Computed values

CaThNb2O8 (space group C2) | DD-r2SCANH with spin-orbit coupling | theoretical band gap 6.10 eV
MgIn2S4 (space group P-3m1) | DFT-HSE06 | theoretical band gap 2.03 eV
hexagonal perovskite BaNiO3 | DFT-HSE06 | theoretical band gap 3.26 eV
Ba2BiSbO6 (space group R-3) | DD-r2SCANH with spin-orbit coupling | theoretical band gap 3.27 eV
ThAuSi (space group P-6m2) | DFT-r2SCAN | theoretical band gap 0.00 eV
HP-Bi2O3 (space group P31c) | DFT-r2SCAN | theoretical band gap 2.10 eV [lab value: Bi2O3 (α, monoclinic, P21/c): band gap 2.8 eV]
NaNH2 (space group C2/c) | DFT-r2SCAN | theoretical band gap 2.92 eV
LuBi3O4Cl4 (space group Amm2) | DFT-HSE06 | theoretical band gap 3.85 eV
Li2ZnSiO4 (space group Pmn21) | DFT-HSE06 | theoretical band gap 5.88 eV
γ-AgI | r2SCAN+rVV10 | theoretical band gap 1.74 eV [lab value: band gap 2.8 eV (zincblende)]
Li3Ge4Cl11 (space group P-1), start: r²SCAN | GW (G0W0@r2SCAN) | theoretical band gap 4.50 eV
CsCuO (space group Cmcm) | DD-r2SCANH with spin-orbit coupling | theoretical band gap 3.15 eV